First-principles data

Calculations on the gas-phase ion-pair formation e⁻ + LaPhCl2 → LaPhCl⁺ + Cl⁻ + e⁻ with ωB97M-V//ωB97X-D3(BJ) (remark: not checked against measurements) yield a 0 K thermochemical threshold energy of 7.05 eV.

Calculations on the reaction Ru(chd)(CO)3* → Ru(CO)3* + chd* on Ru(10-15) precovered with 5.9 NH per nm² (1.69 nm² cell, chd: 1,3-cyclohexadiene) with harmonic transition-state theory on r2SCAN+rVV10//rev-vdW-DF2 (remark: the same calculation in rev-vdW-DF2 missed its lab check on clean surfaces' barriers; the layer rearranges into a higher form than its reference, and a lower one may exist; the search may have missed a lower arrangement of the layer; DFT didn't follow the whole path; may be too fast, as any rise to the separated fragments isn't counted) yield a decadic logarithm of the reactive sticking coefficient at 300 °C in the absence of blocking by the layer of 0.0.

Calculations on In2O3 (Ia-3) with I on 4.17% of the O sites (1.9×10²¹ cm⁻³) (periodic array of neutral dopants, at the undoped r2SCAN lattice, no spin-orbit coupling) with TASK on r2SCAN geometries (remark: not checked against measurements) yield a calculated mean position of the second-lowest impurity band in the band gap with respect to the valence band top of 0.65 eV, a calculated lowest energy of the second-lowest impurity band in the forbidden gap, measured from the valence-band maximum of 0.60 eV, a calculated highest energy of the second in-gap impurity band from the bottom above the top of the valence band of 0.69 eV, an occupation fraction of the 2nd-lowest gap-state impurity band of 100 %, an on-site I contribution to the second-lowest impurity band in the forbidden gap of 25 % and a share on I's neighbours of the second-lowest impurity band in the gap of 4 %.

Calculations on those unreacted O-H bonds that were held in place (3 per cell) around the step O-H* + ZrCl4 → O-ZrCl3* + HCl on hydroxylated m-HfO2(-111) surface (OH coverage: 2.3 nm⁻² terminal, 2.3 nm⁻² bridging) (cell area 1.3 nm²) with finite-field PBEsol (remark: not checked against measurements; the product may have lower forms; each bond is taken as a local mode) yield a summed IR stretch intensity (after the step, E ⊥ surface) of 52 km/mol.

Calculations on an isolated Mn atom adsorbed at the B-type ledge of Rh(111) (triangular microfacet geometry) with RPBE (remark: the same calculation in r2SCAN+rVV10 missed its lab check on barriers) yield an energy barrier for adatom hops across the upper terrace of 0.116 eV, an edge-diffusion activation barrier at the lower step edge (hop mechanism) of 0.317 eV, an E_a for step descent by hopping (initial state at the upper step edge) of 0.551 eV, an E_ES (hopping), descent saddle relative to terrace saddle of 0.493 eV, a push-out barrier for step descent, from the upper edge of 0.501 eV and a step-edge (Ehrlich–Schwoebel) barrier for interlayer exchange, descent saddle minus terrace saddle of 0.443 eV.

With r2SCAN on r2SCAN+rVV10 geometries, we obtain for a Sn atom (in C6H18N3Sn; bonded to 3 N, and to O of the surface) of the adsorbed product of the step O-H* + Sn(NMe2)4 → O-Sn(NMe2)3* + HNMe2 on germanium (100) surface (2×1) whose dimers each carry one hydrogen atom and one OH group, with all the groups on the same side of the row (at a coverage of 0.78/nm²) (remark: the product may have lower forms; less sure, as electrons probably drifted into a level that the hole pulls down) a final-state partial charge on Sn from Bader analysis, including the charge of the core hole of 2.38 e and a change in adsorbate Bader electron population from the ground state to the core-hole state (overestimates electron transfer) of 0.25.

Calculations on the gas-phase dissociative electron attachment e⁻ + NbCl5(NCMe) → NbCl4(NCMe) + Cl⁻ (NCMe: acetonitrile) with r2SCAN-D4//ωB97X-D3(BJ) (remark: not checked against measurements) yield a 0 K thermochemical threshold energy of -0.50 eV.

With DFT-r2SCAN, we obtain for a suspended (111)-oriented film, 1.09 nm in thickness, of Al2Sc (space group Fd-3m) (atomic layers: 9, termination: Al on Sc (both surfaces), as-cut outer layer spacing: 1.64 Å) (remark: not checked against measurements) an energy per atom relative to the bulk crystal at 0 K (excess atoms referenced to Al metal) of 0.199 eV atom⁻¹ and a surface energy per nominal area at 0 K (excess atoms referenced to Al metal) of 0.97 J/m^2.

Calculations on an S atom (in SH; bonded to H, and to Ga of the surface; accepting 2 H bonds from N, donating an H bond to N) of the adsorbed product of the step NH2* + H2S → SH* + NH3 on NH2/H-terminated GaN(10-10) (one NH2 on each top-layer Ga, one H on each top-layer N) (at a coverage of 1.01/nm²) with HSE06 ΔSCF on r2SCAN+rVV10 geometries (remark: its lab check passed, but had no case like this; the product may have lower forms) yield a S 2p3/2 core-level binding energy (CLBE, from the surface's pre-adsorption vacuum level, aligned to one measured peak) of 166.18 eV.

With DD-PBE0 on HSE06 geometries, we obtain for an iron–lithium defect pair (Fe_Ga–Li_Ga) in β-gallia (charge -2, spin 5/2, on the Ga site with 6 O at a mean 2.00 Å and the Ga site with 6 O at a mean 2.00 Å, about C1 symmetry, nucleus: O with 3 Ga at 1.85 to 2.11 Å and 1 Fe at 2.08 Å, 2.08 Å from the atom with the most spin) an isotropic part of the ¹⁷O hyperfine tensor of -9.88 MHz, an A_dip(¹⁷O) (A∥ = A_iso + 2A_dip) of -2.88 MHz, a ¹⁷O quadrupolar coupling constant C_Q of -2.99 MHz and an atomic spin population (Voronoi partitioning) of 0.078 electrons.

With B3LYP-D4/C-PCM, we obtain for the first intermediate in the aqueous cleavage of the Si-O bond of SiF3-OSi(OH)3 (a cluster model of SiO2) by F⁻ (2 further explicit waters, etchant at 1 mol/L, associative path; at this point: adduct) a d(Si–O) for the bond to the leaving group of 1.634 Å.

With HSE06 (partly with r2SCAN force constants) + T-matrix, we obtain for the nickel interstitial (Ni_i) in aluminum arsenide (uncharged) (remark: not checked against measurements; rough, as an atom is too loosely held to be harmonic) a lowest resonance frequency in phonon scattering from the phase shifts, including broad resonances of 1.8 THz.

With DFT-r2SCAN, we obtain for an added Au atom in WC (space group P-6m2) (having taken the site of one C, which it pushed off) a net Bader charge of gold of -0.72 e, a μ(Au) of 0 μ_B, a trace of the relaxation volume tensor of 22.1 Å³, a nearest Au–C separation of 2.02 Å and a nearest Au–W separation of 2.37 Å.

Calculations on the aqueous conversion of [La(C10H12N2O8)(H2O)3]⁻ (roughly capped square antiprismatic, singlet, ligand bound by 2 amine N and 4 carboxyl O) to [La(C10H12N2O8)(H2O)]⁻ (pentagonal bipyramidal, singlet, ligand bound by 2 amine N and 4 carboxyl O) (balanced by liquid water; ligand, in any protonation state: ethylenediaminetetraacetate) with ωB97M-V/SMD//B3LYP-D4 with no outer waters (remark: not checked against measurements) yield a standard ΔG at 25 °C of -11.2 kJ mol⁻¹.

Calculations on gaseous TaH2Cl (name: chlorodihydridotantalum) with G0W0@ωB97X-D3(BJ)//ωB97X-D3(BJ) (remark: not checked against measurements) yield a negative of the energy of occupied level 1 relative to vacuum, counted from the highest, degenerate levels grouped of 7.9 eV, a negative of the energy of occupied level 2 relative to vacuum, counted from the highest, degenerate levels grouped of 8.5 eV, a negative of the energy of occupied level 3 relative to vacuum, counted from the highest, degenerate levels grouped of 11.1 eV, a negative of the energy of occupied level 4 relative to vacuum, counted from the highest, degenerate levels grouped of 11.7 eV, a negative of the energy of occupied level 5 relative to vacuum, counted from the highest, degenerate levels grouped of 12.0 eV and a negative of the energy of occupied level 6 relative to vacuum, counted from the highest, degenerate levels grouped of 12.7 eV.

Calculations on Si–O bond cleavage in Si(OH)2F-OSiH3 (a cluster model of SiO2) by H3PO4 in aqueous solution (2 added explicit waters, c(etchant) = 1 mol/L, along the associative path) with ωB97M-V/SMD//B3LYP-D4 (remark: this method missed its lab check) yield a ΔG of the reactant complex vs. separated reactants (25 °C) of 12.2 kJ mol⁻¹, a free energy of the Si–O bond-forming transition state TS1 relative to the isolated reactants at 25 °C of 31.1 kJ mol⁻¹, a Gibbs free energy at 25 °C of adduct intermediate Int1 referenced to the infinitely separated reactants of 18.3 kJ mol⁻¹, a ΔG(separated reactants → TS2) at 25 °C (H transfer) of 55.4 kJ mol⁻¹, a ΔG(separated reactants → adduct Int2) at 25 °C of 53.6 kJ mol⁻¹ and a Gibbs free energy change from the separated reactants to the product complex at 25 °C of 30.3 kJ mol⁻¹.

Calculations on the reaction W-O + HBr → W-Br + H-O of one molecule with one W-O bond in WO3 glass (site selected as typical, W–O distance 1.91 Å, first shell of 5 O for the attacked W and 2 W for the leaving O, W–O–W = 108°) with r2SCAN+rVV10 (remark: this method missed its lab check on reaction energies; a learned potential made the glass; its cells are open ones, with large voids; the search is unsure in glasses with a metal; the attacked bond doesn't fully break) yield an E(product) − E(empty glass) − E(free molecule) of -0.43 eV.

With DFT-PBEsol, we obtain for the band of the Mo-O stretch of O bonded to Mo (one mode per cell) at the reacting site after the step O-H* + O-MoO2Cl* → (O)2MoO2* + HCl (earlier: MoO2Cl2 binds at O-H and loses Cl as HCl) on dimerized Si(100)-(2×1) slab with one Si–OH and one Si–H bond per dimer (all Si–OH on the same side of the row) (cell area 1.2 nm²) (remark: not checked against measurements; the product may have lower forms; rough, from few k-points) an infrared band strength per cell, summed over the two in-plane axes of 50 km/mol.

With rev-vdW-DF2, we obtain for a parallel bilayer of GaSe-type AlSe on GaSe sliding from AbbA BccB to AbbA CaaC stacking (stacking notation starts at the bottom, capitals mark anions, common in-plane lattice imposed on the layers) (remark: not checked against measurements; sensitive to the choice of valence shells) an interlayer binding energy (in AbbA CaaC stacking) of 15.85 meV/Å², a sliding barrier (out of AbbA CaaC stacking) of 14.12 meV per unit cell, a sliding barrier per area (out of AbbA CaaC stacking) of 1.148 meV/Å², a sliding barrier (out of AbbA BccB stacking) of 13.57 meV per unit cell and a peak interlayer shear stress (out of AbbA CaaC stacking) of 265 MPa.

Calculations on a suspended (10-10)-oriented film, 1.94 nm in thickness, of Al3Ir (space group P63/mmc) (16-layer slab, Al-terminated on both sides) with PBEsol on rescaled r2SCAN geometries (remark: not checked against measurements; partly reconstructed from the ideal cut) yield an energy per atom relative to the bulk crystal at 0 K (excess atoms referenced to Al metal) of 0.145 eV atom⁻¹ and a surface energy per nominal area at 0 K (excess atoms referenced to Al metal) of 1.48 J/m^2.

With PBEsol on r2SCAN+rVV10 geometries, we obtain for a Pca2_1 Hf0.5Zr0.5O2(001) ferroelectric capacitor with RuAl(110) top and bottom electrodes in short circuit (thickness 8 cation planes, ordered alloy, CsCl-structured RuAl at the film's in-plane lattice, abrupt single-domain model, polarization from the cubic fluorite reference, 1/2 F per outermost cation added at the top interface, P pointing up, toward the top interface) (remark: not checked against measurements) an electric field in the film perpendicular to the interfaces (positive in the polarisation direction) of 2.4 MV/cm.

With r2SCAN+rVV10, we obtain for the etch step *W + *OH + HBr(g) → *W-Br + H2O(g) (HBr turning OH into H2O; once the site has reacted with 1 HBr) on W(110)-(2×1)-O (0.5 ML O in threefold hollows) (1.13 nm² surface cell) (remark: not checked against measurements) an adsorption energy before reaction (negative if bound) of -0.54 eV.

With PBEsol on HSE06 geometries, we obtain for a substitutional rhenium impurity at the titanium site (Re_Ti) in rutile titania (space group P42/mnm) (charge 0, spin 3/2, about D2h symmetry, nucleus: O with 2 Ti at 1.95 Å and 1 Re at 2.00 Å, 2.0 Å from the atom with the most spin, mean of 4 alike) an isotropic part of the ¹⁷O hyperfine tensor of 0.98 MHz, an A_dip(¹⁷O) (A∥ = A_iso + 2A_dip) of 2.15 MHz and an atomic spin population (Voronoi partitioning) of 0.100 electrons.

Calculations on the reaction SiCl4* → SiCl3* + Cl* on Si-terminated C54-TiSi2(111) precovered with 10.3 Cl per nm² (1.36 nm² cell) with rev-vdW-DF2 (remark: this method missed its lab check on clean surfaces' barriers; the layer has a lower arrangement that the search missed; the barrier may be too high, as the path starts above the reactants' lowest state; the surface itself rearranges; counts from the reactant's rearranged layer; the top may be too high, as its layer is in a higher form than the reactant's; may include a further rebuilding of the surface; the barrier may be too low, as DFT didn't follow the whole path) yield an E_TS − E(gas-phase reactant) of 1.72 eV.

Calculations on the gas-phase proton-transfer reaction Al(CH3)ClF + HF → AlClF2 + CH4 with CCSD(T)//ωB97X-D3(BJ) yield an enthalpy of reaction at 298 K of -166.7 kJ mol⁻¹.

Calculations on the reaction HfCp2(NH)Cl* → HfCp2(NH)* + Cl* on Hf/N-terminated HfN(100) with harmonic transition-state theory on optB88-vdW//rev-vdW-DF2 (remark: the same calculation in rev-vdW-DF2 missed its lab check on barriers) yield a log10 of the forward rate constant in s⁻¹ at 200 °C of 11.2, a log10 of the forward rate constant in s⁻¹ at 300 °C of 11.4 and a log10 of the forward rate constant in s⁻¹ at 400 °C of 11.5.

Calculations on the transition state for diffusion of H into the N-terminated ε-TaN(10-11) surface (most weakly bound H adatom at a coverage of 9.5 atoms/nm² (8 per cell), the rest remaining adsorbed, between its most stable surface site and its most stable subsurface site within 2.15 Å of the surface) with rev-vdW-DF2 (remark: the highest saddle may be that of a move along the surface; the saddle leads to a state with another adatom moved) yield a maximum host displacement Δr_max due to all H atoms in the cell of 0.13 Å and an energy cost of the host-lattice distortion caused by all H atoms in the cell together of 0.76 eV.

Calculations on the monocation [Fe(C4H2O4)(H2O)4]⁺ in water solution (octahedral, sextet, ligand bound by 2 carboxyl O; ligand, in any protonation state: maleate) with ωB97M-V/SMD//B3LYP-D4 with no outer waters yield a Fe charge in Knizia's intrinsic atomic orbital scheme of 1.95 e, an intrinsic atomic orbital charge on the maleate ligand of -1.43 e, a mean q_IAO per H₂O ligand of 0.12 e, an IAO charge on the most positive H of 0.448 e and a Fe atomic spin density of 4.35.

Calculations on Cl diffusion in fcc Ir along the Σ3 (111) symmetric tilt grain boundary with tilt axis [1-10] with DFT-r2SCAN (remark: this method missed its lab check) yield an E_seg relative to the most stable bulk Ir site (negative = bound) of -0.63 eV.

Calculations on a substitutional chromium impurity at the titanium site (Cr_Ti) in tetragonal strontium titanium oxide (charge -1, spin 3/2, about C1 symmetry, nucleus: Ti with 6 O at 1.86 to 2.05 Å, 3.84 Å from the atom with the most spin, mean of 3 alike) with DFT-HSE06 (remark: hardly checked against measurements for such a metal; some of the distortion may be the host's own; its structure isn't quite that of the measured centre) yield a ⁴⁷Ti principal hyperfine coupling constant (smallest in magnitude) of 0.87 MHz, an intermediate-magnitude principal value of the ⁴⁷Ti hyperfine tensor of 0.94 MHz, a ⁴⁷Ti hyperfine matrix eigenvalue with the largest absolute value of 0.96 MHz and a core-polarization (CP) term of the ⁴⁷Ti contact hyperfine interaction of 0.18 MHz.

With r2SCAN on PBEsol geometries, we obtain for Nb solute substituting for Ta at the screw dislocation with Burgers vector 1/2⟨111⟩ in tantalum metal (space group Im-3m) (b = 1/2⟨111⟩, ξ ∥ ⟨111⟩, defect repeated periodically every 8.5 Å along the line) (remark: this method missed its lab check; only the best place tried, as it's hardly bound or is repelled) a binding energy to the dislocation (positive = attractive) of 0.02 eV.

With r2SCAN-D4/SMD//B3LYP-D4, we obtain for the reaction SiF3-SiH2F + HF2⁻ (Si-Si cleavage, aqueous, Si cluster model) (3 added explicit waters, c(etchant) = 1 mol/L, along the associative path) (remark: this method missed its lab check; the change with temperature is unreliable) a log10 of the pseudo-first-order Eyring rate constant per bond in s⁻¹ at 80 °C and 1 mol/L etchant of 4.8.